According to EAM (force field), Co6Ni7Cu (#156) has a B0 of 167 GPa.

At the PBEsol level, ordered ZnS0.5Se0.5 (#122) shows a B0 of 72 GPa.

According to PET-OMat-S (machine-learned potential), Ba2LaRh (#129) has a B0 of 17 GPa.

At the PBEsol level, CaPtAl2 (R3m) shows a B0 of 70 GPa.

At the r2SCAN level, La4Ni3PdZn2 (#8) shows a B0 of 76 GPa.

According to PBEsol, Au5Ag6Ga (#71) has a B0 of 138 GPa.

According to PET-MAD-S 1.6+D3(BJ) (machine-learned potential), InAt3 (#12) has a B0 of 21 GPa.

At the PBEsol level, Ni3AgSn3 (#8) shows a B0 of 116 GPa.

According to SevenNet-0 (machine-learned potential), Ba4In4As3P (#6) has a B0 of 29 GPa.

At the PET-OMAD-S+D3(BJ) (machine-learned potential) level, SnZnTe2 (#186) shows a B0 of 33 GPa.

According to r2SCAN, Nb5Te4 (#87) has a B0 of 85 GPa.

At the PET-OMAD-S (machine-learned potential) level, La3Al2Ge4 (C2/m) shows a B0 of 70 GPa.

In experiments on SrSi2 (SrSi2 type, P4332), the bulk modulus is 50.3 GPa. At the PBEsol level, strontium disilicide (#164) shows a B0 of 59 GPa.

According to PBEsol, CuZnO2 (#156) has a B0 of 147 GPa.

According to MACE-MPA-0 (machine-learned potential), Sr3InO (P63/mmc) has a B0 of 33 GPa.

According to SOGGA, Ti4SiN3 (#194) has a B0 of 239 GPa.